Relaxed structures from a DFT study of interstitial F at the 90° Shockley partial in Si (Fd-3m)

They can include metastable forms and reference structures, such as a clean host or a free molecule. Learned potentials proposed many of the starting structures, and made any amorphous part.

The defect in the dipole's cell (FSi576, charge +1), relaxed in r2SCAN:
577
Lattice="18.8433 -18.9121 -0.0004 21.0148 18.9121 -0.0003 0 0 15.3992" pbc="T T T"
Si 23.082 -12.99 0.045
Si 18.671 -12.201 0.042
Si 25.255 -12.157 0.036
Si 11.93 -9.846 0.035
Si 18.638 -9.841 -0.002
Si 14.169 -9.047 0.002
Si 9.706 -5.785 0.05
Si 30.72 5.799 0.048
Si 26.256 9.06 0.007
Si 21.785 9.854 -0.001
Si 28.495 9.861 0.037
Si 15.177 12.16 0.031
Si 21.756 12.214 0.04
Si 17.347 12.998 0.041
Si 21.006 -16.149 0.104
Si 16.552 -15.347 0.095
Si 16.455 -12.988 0.051
Si 7.476 -6.652 0.055
Si 9.696 -3.369 0.07
Si 31.842 -2.956 0.09
Si 5.068 -2.745 0.111
Si 35.354 2.758 0.109
Si 8.645 2.898 0.129
Si 30.735 3.38 0.064
Si 4.339 3.57 0.103
Si 32.951 6.666 0.053
Si 23.97 13.002 0.051
Si 17.251 15.35 0.094
Si 23.872 15.362 0.095
Si 19.424 16.163 0.101
Si 37.945 -0.393 0.191
Si 2.481 0.406 0.195
Si 35.685 0.401 0.246
Si 4.738 -0.39 0.263
Si 31.493 -0.665 0.402
Si 9.089 0.62 0.533
Si 29.229 -0.817 0.996
Si 11.358 0.628 1.423
Si 15.742 -0.396 1.689
Si 24.681 0.421 1.682
Si 26.374 -5.917 1.841
Si 26.434 -3.573 1.793
Si 13.149 -3.472 1.823
Si 19.9 -3.541 1.825
Si 28.667 -2.931 1.795
Si 15.449 -2.741 1.817
Si 22.138 -2.736 1.814
Si 22.418 -0.387 1.753
Si 18.004 0.396 1.751
Si 18.283 2.744 1.814
Si 24.965 2.763 1.827
Si 11.774 2.91 1.783
Si 27.265 3.478 1.841
Si 13.989 3.595 1.801
Si 20.518 3.553 1.827
Si 14.053 5.933 1.84
Si 15.293 -9.838 1.931
Si 21.948 -9.841 1.917
Si 28.519 -9.799 1.863
Si 17.525 -9.054 1.918
Si 24.145 -9.034 1.906
Si 30.74 -6.79 1.855
Si 17.559 -6.691 1.875
Si 24.166 -6.688 1.864
Si 13.085 -5.852 1.88
Si 19.792 -5.901 1.865
Si 20.629 5.912 1.867
Si 27.341 5.865 1.888
Si 16.259 6.7 1.864
Si 22.861 6.706 1.878
Si 9.684 6.797 1.859
Si 16.284 9.043 1.904
Si 22.898 9.068 1.919
Si 11.903 9.805 1.861
Si 18.478 9.853 1.916
Si 25.129 9.853 1.933
Si 17.694 -16.14 2.026
Si 19.891 -15.346 2.021
Si 13.087 -13.016 1.985
Si 19.786 -12.991 1.972
Si 15.316 -12.209 1.97
Si 21.984 -12.196 1.963
Si 10.815 -9.022 1.961
Si 10.827 -6.617 1.962
Si 32.924 -6 1.965
Si 6.319 -5.883 1.985
Si 32.878 -3.673 2.039
Si 6.246 -3.511 2.023
Si 34.997 -2.764 2.03
Si 8.466 -2.646 2.031
Si 31.941 2.658 2.031
Si 5.437 2.77 2.038
Si 34.171 3.522 2.023
Si 7.565 3.661 2.041
Si 7.506 5.992 1.967
Si 29.598 6.631 1.963
Si 29.61 9.038 1.962
Si 18.445 12.207 1.96
Si 25.107 12.223 1.97
Si 20.641 13.004 1.971
Si 20.538 15.36 2.018
Si 22.734 16.155 2.027
Si 1.41 -0.398 2.113
Si 39.016 0.412 2.108
Si 34.609 -0.419 2.192
Si 5.805 0.423 2.211
F 28.918 0.31 2.346
Si 32.316 0.312 2.35
Si 8.085 -0.31 2.393
Si 12.373 -0.304 3.417
Si 25.674 -0.402 3.622
Si 14.667 0.405 3.588
Si 16.552 -3.538 3.748
Si 23.197 -3.533 3.745
Si 18.814 -2.75 3.746
Si 25.424 -2.754 3.727
Si 12.025 -2.645 3.74
Si 19.081 -0.4 3.681
Si 21.336 0.412 3.683
Si 14.996 2.748 3.717
Si 21.602 2.763 3.75
Si 17.218 3.538 3.742
Si 10.772 3.757 3.734
Si 18.637 -9.841 3.848
Si 25.225 -9.824 3.835
Si 20.852 -9.049 3.837
Si 27.422 -9.05 3.789
Si 14.198 -6.665 3.809
Si 20.882 -6.691 3.795
Si 27.425 -6.728 3.77
Si 29.646 -6.059 3.77
Si 16.453 -5.901 3.795
Si 23.097 -5.889 3.786
Si 29.672 -3.752 3.753
Si 27.854 0.491 3.828
Si 28.351 2.793 3.846
Si 23.86 3.559 3.758
Si 17.324 5.894 3.784
Si 23.967 5.921 3.8
Si 10.779 6.062 3.771
Si 12.998 6.738 3.769
Si 19.537 6.701 3.796
Si 26.221 6.686 3.816
Si 13.003 9.058 3.788
Si 19.572 9.059 3.836
Si 15.202 9.826 3.835
Si 21.786 9.854 3.849
Si 16.553 -15.347 3.942
Si 16.454 -12.988 3.9
Si 23.082 -12.99 3.894
Si 18.67 -12.201 3.891
Si 25.255 -12.158 3.886
Si 11.93 -9.843 3.886
Si 14.17 -9.045 3.852
Si 7.476 -6.651 3.904
Si 9.707 -5.784 3.899
Si 9.697 -3.368 3.919
Si 30.727 3.393 3.939
Si 30.717 5.81 3.905
Si 32.95 6.67 3.906
Si 26.255 9.066 3.853
Si 28.495 9.862 3.886
Si 15.176 12.158 3.885
Si 21.756 12.214 3.89
Si 17.346 12.999 3.891
Si 23.97 13.002 3.9
Si 17.25 15.352 3.947
Si 23.873 15.362 3.944
Si 21.006 -16.15 3.953
Si 31.794 -2.889 3.971
Si 5.069 -2.745 3.96
Si 37.94 -0.393 4.035
Si 2.481 0.405 4.044
Si 35.355 2.759 3.956
Si 8.646 2.898 3.978
Si 4.339 3.569 3.952
Si 19.424 16.163 3.95
Si 4.738 -0.39 4.112
Si 35.678 0.402 4.093
Si 31.331 -0.612 4.352
Si 9.09 0.62 4.383
Si 11.359 0.628 5.272
Si 29.087 -0.648 5.361
Si 15.742 -0.395 5.538
Si 28.635 -2.925 5.646
Si 22.386 -0.382 5.615
Si 18.005 0.395 5.6
Si 24.637 0.427 5.579
Si 11.775 2.91 5.633
Si 13.989 3.595 5.65
Si 28.52 -9.798 5.712
Si 30.742 -6.792 5.706
Si 17.558 -6.69 5.725
Si 24.16 -6.698 5.716
Si 13.086 -5.851 5.73
Si 19.791 -5.9 5.716
Si 26.367 -5.935 5.693
Si 26.421 -3.598 5.663
Si 13.149 -3.471 5.673
Si 19.898 -3.541 5.676
Si 15.45 -2.74 5.667
Si 22.134 -2.734 5.668
Si 18.282 2.744 5.664
Si 24.948 2.774 5.689
Si 20.516 3.553 5.679
Si 14.053 5.933 5.689
Si 20.629 5.912 5.717
Si 16.259 6.699 5.714
Si 22.86 6.707 5.73
Si 9.685 6.798 5.707
Si 11.905 9.804 5.711
Si 13.092 -13.012 5.835
Si 19.784 -12.993 5.822
Si 15.319 -12.206 5.819
Si 21.982 -12.199 5.813
Si 15.294 -9.836 5.781
Si 21.944 -9.845 5.767
Si 17.526 -9.053 5.768
Si 10.816 -9.018 5.813
Si 24.141 -9.041 5.756
Si 10.828 -6.614 5.813
Si 32.921 -5.988 5.81
Si 6.32 -5.883 5.835
Si 27.226 3.568 5.758
Si 27.322 5.927 5.765
Si 7.507 5.992 5.817
Si 29.596 6.644 5.821
Si 16.285 9.042 5.754
Si 29.611 9.047 5.815
Si 22.898 9.069 5.769
Si 18.479 9.853 5.766
Si 25.129 9.854 5.784
Si 18.445 12.207 5.809
Si 25.108 12.224 5.819
Si 20.642 13.005 5.82
Si 17.693 -16.141 5.874
Si 19.89 -15.348 5.869
Si 32.869 -3.656 5.885
Si 6.247 -3.511 5.872
Si 34.994 -2.759 5.88
Si 8.467 -2.646 5.88
Si 31.96 2.667 5.888
Si 5.437 2.77 5.888
Si 34.183 3.528 5.871
Si 7.566 3.661 5.89
Si 20.538 15.36 5.867
Si 22.734 16.155 5.876
Si 1.408 -0.398 5.96
Si 34.618 -0.414 6.044
Si 39.012 0.411 5.954
Si 5.806 0.424 6.06
Si 8.086 -0.309 6.242
Si 32.335 0.324 6.214
Si 12.373 -0.303 7.267
Si 28.031 0.329 7.307
Si 14.667 0.406 7.438
Si 19.07 -0.399 7.537
Si 25.741 -0.396 7.453
Si 21.32 0.415 7.545
Si 27.421 -9.054 7.64
Si 20.882 -6.69 7.646
Si 27.426 -6.735 7.622
Si 29.646 -6.065 7.621
Si 16.452 -5.901 7.645
Si 23.097 -5.888 7.635
Si 29.657 -3.762 7.588
Si 16.55 -3.538 7.599
Si 23.197 -3.531 7.596
Si 18.812 -2.75 7.597
Si 25.418 -2.74 7.576
Si 12.026 -2.644 7.59
Si 14.995 2.749 7.567
Si 28.396 2.673 7.615
Si 21.595 2.766 7.605
Si 17.218 3.537 7.592
Si 23.85 3.563 7.619
Si 10.772 3.757 7.583
Si 17.324 5.892 7.633
Si 10.778 6.062 7.621
Si 12.998 6.736 7.619
Si 19.537 6.7 7.646
Si 13.004 9.056 7.637
Si 16.456 -12.986 7.75
Si 23.081 -12.991 7.744
Si 18.671 -12.2 7.741
Si 25.254 -12.16 7.736
Si 11.93 -9.843 7.736
Si 18.637 -9.841 7.698
Si 25.224 -9.826 7.686
Si 14.17 -9.045 7.702
Si 20.852 -9.049 7.687
Si 14.198 -6.664 7.659
Si 9.707 -5.782 7.75
Si 23.963 5.926 7.655
Si 26.209 6.713 7.689
Si 19.573 9.058 7.685
Si 26.249 9.084 7.716
Si 15.201 9.83 7.682
Si 21.786 9.854 7.699
Si 28.494 9.867 7.74
Si 15.175 12.163 7.728
Si 21.757 12.214 7.739
Si 17.346 13 7.739
Si 21.006 -16.15 7.802
Si 16.557 -15.346 7.792
Si 7.476 -6.647 7.756
Si 9.697 -3.367 7.769
Si 31.781 -2.891 7.816
Si 5.07 -2.746 7.809
Si 35.36 2.76 7.807
Si 8.646 2.897 7.828
Si 30.729 3.391 7.775
Si 4.339 3.569 7.802
Si 30.719 5.807 7.754
Si 32.951 6.67 7.755
Si 23.971 13.002 7.75
Si 17.25 15.352 7.794
Si 23.875 15.361 7.792
Si 19.425 16.163 7.799
Si 37.947 -0.392 7.886
Si 2.483 0.405 7.89
Si 35.688 0.403 7.944
Si 4.739 -0.39 7.959
Si 31.337 -0.61 8.206
Si 9.089 0.62 8.233
Si 29.074 -0.621 9.123
Si 11.359 0.628 9.123
Si 15.738 -0.395 9.39
Si 24.663 0.412 9.397
Si 26.37 -5.926 9.54
Si 26.434 -3.588 9.503
Si 13.148 -3.472 9.524
Si 19.898 -3.541 9.526
Si 28.649 -2.903 9.479
Si 15.448 -2.741 9.518
Si 22.133 -2.734 9.517
Si 22.404 -0.385 9.455
Si 17.998 0.396 9.455
Si 18.279 2.744 9.517
Si 24.967 2.757 9.526
Si 11.774 2.91 9.483
Si 27.267 3.495 9.544
Si 13.989 3.595 9.501
Si 20.512 3.555 9.533
Si 14.052 5.933 9.54
Si 15.295 -9.835 9.631
Si 21.946 -9.843 9.617
Si 28.521 -9.801 9.562
Si 17.526 -9.053 9.618
Si 24.142 -9.038 9.605
Si 30.745 -6.797 9.554
Si 17.558 -6.69 9.575
Si 24.164 -6.694 9.564
Si 13.086 -5.852 9.58
Si 19.791 -5.9 9.566
Si 20.626 5.914 9.569
Si 27.336 5.876 9.591
Si 16.259 6.697 9.561
Si 22.857 6.709 9.584
Si 9.685 6.795 9.558
Si 16.286 9.039 9.599
Si 22.896 9.071 9.622
Si 11.906 9.8 9.561
Si 18.48 9.851 9.614
Si 25.125 9.862 9.643
Si 17.697 -16.139 9.724
Si 19.893 -15.346 9.719
Si 13.093 -13.012 9.684
Si 19.786 -12.991 9.671
Si 15.32 -12.206 9.669
Si 21.984 -12.197 9.663
Si 10.815 -9.02 9.662
Si 10.828 -6.616 9.662
Si 32.923 -5.99 9.657
Si 6.319 -5.881 9.686
Si 32.869 -3.658 9.723
Si 6.246 -3.509 9.723
Si 34.996 -2.761 9.727
Si 8.467 -2.646 9.731
Si 31.962 2.663 9.728
Si 5.436 2.769 9.738
Si 34.184 3.528 9.718
Si 7.565 3.66 9.74
Si 7.506 5.991 9.667
Si 29.596 6.637 9.666
Si 29.61 9.042 9.664
Si 18.448 12.205 9.656
Si 25.105 12.23 9.675
Si 20.644 13.004 9.669
Si 20.543 15.359 9.714
Si 22.738 16.154 9.724
Si 1.416 -0.398 9.807
Si 39.026 0.414 9.799
Si 34.63 -0.414 9.893
Si 5.803 0.423 9.91
Si 8.084 -0.309 10.092
Si 32.351 0.322 10.058
Si 12.372 -0.304 11.119
Si 28.038 0.324 11.081
Si 25.748 -0.395 11.288
Si 14.665 0.406 11.291
Si 29.664 -3.759 11.42
Si 16.55 -3.538 11.449
Si 23.203 -3.53 11.443
Si 18.811 -2.75 11.447
Si 25.425 -2.738 11.417
Si 12.025 -2.645 11.441
Si 19.077 -0.399 11.383
Si 21.33 0.412 11.385
Si 14.994 2.749 11.418
Si 17.215 3.539 11.445
Si 10.771 3.757 11.434
Si 18.639 -9.84 11.547
Si 25.225 -9.826 11.535
Si 27.422 -9.053 11.489
Si 20.853 -9.048 11.536
Si 14.198 -6.665 11.509
Si 20.884 -6.69 11.495
Si 27.427 -6.733 11.468
Si 29.647 -6.063 11.464
Si 16.452 -5.901 11.495
Si 23.098 -5.886 11.483
Si 28.401 2.659 11.45
Si 21.604 2.762 11.45
Si 23.865 3.554 11.456
Si 17.322 5.895 11.485
Si 23.968 5.916 11.5
Si 10.778 6.062 11.471
Si 12.998 6.736 11.47
Si 19.535 6.701 11.498
Si 26.223 6.68 11.521
Si 13.004 9.056 11.489
Si 19.571 9.059 11.537
Si 15.204 9.821 11.528
Si 16.559 -15.344 11.642
Si 16.458 -12.985 11.599
Si 23.081 -12.991 11.594
Si 18.673 -12.199 11.59
Si 25.254 -12.159 11.585
Si 11.93 -9.845 11.585
Si 14.17 -9.045 11.551
Si 7.475 -6.651 11.605
Si 9.706 -5.784 11.599
Si 9.696 -3.368 11.619
Si 30.731 3.385 11.616
Si 30.72 5.802 11.6
Si 32.951 6.669 11.603
Si 26.255 9.062 11.558
Si 21.784 9.855 11.551
Si 28.494 9.863 11.588
Si 15.182 12.151 11.568
Si 21.755 12.215 11.591
Si 17.35 12.996 11.586
Si 23.969 13.005 11.604
Si 17.26 15.348 11.635
Si 23.872 15.364 11.646
Si 19.432 16.162 11.644
Si 21.005 -16.15 11.654
Si 31.791 -2.901 11.66
Si 5.068 -2.745 11.661
Si 37.964 -0.392 11.729
Si 2.479 0.405 11.744
Si 35.364 2.762 11.653
Si 8.645 2.898 11.678
Si 4.338 3.569 11.652
Si 4.737 -0.39 11.812
Si 35.717 0.408 11.779
Si 31.352 -0.619 12.036
Si 9.088 0.62 12.083
Si 29.074 -0.632 12.892
Si 11.357 0.628 12.973
Si 15.743 -0.396 13.24
Si 24.666 0.411 13.235
Si 26.44 -3.588 13.345
Si 28.657 -2.905 13.314
Si 22.408 -0.385 13.301
Si 18.005 0.395 13.303
Si 11.773 2.91 13.333
Si 28.52 -9.799 13.412
Si 30.744 -6.791 13.401
Si 17.559 -6.69 13.425
Si 24.164 -6.694 13.412
Si 13.085 -5.852 13.43
Si 19.792 -5.9 13.415
Si 26.371 -5.927 13.387
Si 13.148 -3.472 13.374
Si 19.899 -3.541 13.375
Si 15.449 -2.741 13.368
Si 22.135 -2.734 13.362
Si 18.283 2.744 13.365
Si 24.97 2.754 13.374
Si 27.273 3.48 13.388
Si 13.988 3.595 13.351
Si 20.518 3.552 13.378
Si 14.052 5.933 13.391
Si 20.629 5.911 13.418
Si 27.34 5.864 13.439
Si 16.258 6.701 13.414
Si 22.861 6.705 13.429
Si 9.685 6.797 13.408
Si 11.904 9.804 13.412
Si 13.095 -13.011 13.532
Si 19.785 -12.992 13.522
Si 15.321 -12.205 13.518
Si 21.983 -12.198 13.513
Si 15.295 -9.835 13.48
Si 21.946 -9.843 13.466
Si 17.527 -9.053 13.467
Si 10.815 -9.022 13.511
Si 24.143 -9.038 13.455
Si 10.827 -6.617 13.512
Si 32.933 -6.012 13.497
Si 6.319 -5.883 13.535
Si 32.899 -3.689 13.548
Si 7.506 5.992 13.517
Si 29.597 6.632 13.513
Si 16.283 9.044 13.453
Si 29.61 9.038 13.512
Si 22.898 9.067 13.47
Si 18.478 9.853 13.466
Si 25.13 9.851 13.486
Si 18.445 12.206 13.509
Si 25.107 12.222 13.522
Si 20.641 13.005 13.521
Si 17.693 -16.14 13.576
Si 19.89 -15.347 13.571
Si 6.246 -3.511 13.573
Si 35.012 -2.767 13.567
Si 8.466 -2.647 13.581
Si 31.969 2.666 13.571
Si 5.436 2.77 13.588
Si 34.188 3.53 13.567
Si 7.565 3.661 13.59
Si 20.538 15.361 13.567
Si 22.733 16.156 13.577
Si 1.41 -0.397 13.664
Si 34.667 -0.416 13.717
Si 39.016 0.412 13.658
Si 5.804 0.423 13.761
Si 8.084 -0.31 13.943
Si 32.408 0.329 13.851
Si 28.021 0.325 14.83
Si 12.372 -0.304 14.967
Si 25.744 -0.402 15.129
Si 14.666 0.405 15.139
Si 19.082 -0.4 15.234
Si 21.339 0.411 15.235
Si 27.422 -9.05 15.34
Si 20.884 -6.69 15.344
Si 27.424 -6.729 15.318
Si 29.644 -6.06 15.315
Si 16.453 -5.901 15.344
Si 23.099 -5.888 15.332
Si 29.682 -3.751 15.262
Si 16.552 -3.539 15.298
Si 23.2 -3.532 15.29
Si 18.814 -2.75 15.296
Si 25.424 -2.742 15.257
Si 12.025 -2.645 15.29
Si 28.41 2.649 15.306
Si 14.995 2.748 15.267
Si 21.605 2.762 15.299
Si 17.218 3.538 15.292
Si 23.865 3.554 15.302
Si 10.771 3.758 15.284
Si 17.324 5.894 15.333
Si 23.969 5.916 15.349
Si 10.778 6.062 15.321
Si 12.997 6.738 15.32
Si 19.537 6.7 15.346
Si 13.003 9.058 15.339
Si 25.225 -9.823 15.385
Si 20.853 -9.048 15.386
Si 14.198 -6.666 15.359
Si 26.224 6.678 15.367
Si 19.572 9.059 15.386
Si 15.201 9.828 15.384
